Computed values

PET-MAD-S 1.6 (machine-learned potential) gives the neutral zirconium vacancy (VZr) (site 1 of 4) in monoclinic NbZr4CN4 [Cm, no. 8] (30-atom cell, from the pure elements) an energy of formation of 2.80 eV. optB88-vdW predicts that a neutral Ba vacancy in BaNi2SnSb [P4/nmm] (30-atom cell, from the pure elements) (remark: doubtful: it includes the strain energy of another functional's geometry) has an energy of formation of 3.09 eV. MACE-MPA-0 (machine-learned potential) predicts that the neutral lanthanum vacancy (VLa) (site 2 of 3) in monoclinic La4Sb3O4 [C2, no. 5] (33-atom cell, from the pure elements) has an energy of formation of 5.54 eV. DFT (LDA) predicts that a neutral Si vacancy (next to 4 Ge) in Ge7Si5C2 [R3m] (42-atom cell, from the pure elements) (remark: doubtful: it includes the strain energy of another functional's geometry) has an energy of formation of 1.40 eV. DFT-r2SCAN gives the neutral copper vacancy (VCu) (next to 4 Ag, 6 Cu and 2 Ni) in monoclinic Cu6AgNi [Pm, no. 6] (32-atom cell, from the pure elements) an energy of formation of 0.76 eV. DFT-HSE06 predicts that the neutral scandium vacancy (VSc) (8-fold site) in tetragonal CuIr2Sc3 [P4/mmm, no. 123] (24-atom cell, from the pure elements) (remark: doubtful: it includes the strain energy of another functional's geometry) has an energy of formation of 4.63 eV. DFT (LDA) gives a neutral sulfur antisite on the gold site (SAu) in orthorhombic AuHS [Aem2, no. 39] (48-atom cell, from the pure elements) (remark: doubtful: it includes the strain energy of another functional's geometry) an energy of formation of 1.11 eV. r²SCAN+D4 gives the neutral indium vacancy (VIn) (site 1 of 2) in trigonal Ga2InPAs2 [P3m1, no. 156] (36-atom cell, from the pure elements) an energy of formation of 2.53 eV. DFT-PBEsol predicts that a neutral nickel antisite on the gold site (NiAu) in cubic AuNi3O [Pm-3m, no. 221] (35-atom cell, from the pure elements) has an energy of formation of 1.03 eV. DFT-HSE06 predicts that the neutral tantalum vacancy (Vac_Ta) (site 1 of 2) in hexagonal V2Ta3N5 [P-6m2, no. 187] (40-atom cell, from the pure elements) (remark: doubtful: it includes the strain energy of another functional's geometry) has an energy of formation of 4.35 eV. r²SCAN+D3(BJ)-ATM predicts that the neutral calcium vacancy (VCa) in rhombohedral ZnRh3Ca2 [R-3m, no. 166] (24-atom cell, from the pure elements) has an energy of formation of 2.90 eV. DFT (LDA) gives a neutral silicon antisite on the tungsten site (SiW) in trigonal WNbSiC3 [P3m1, no. 156] (24-atom cell, from the pure elements) (remark: doubtful: it includes the strain energy of another functional's geometry) an energy of formation of -0.74 eV.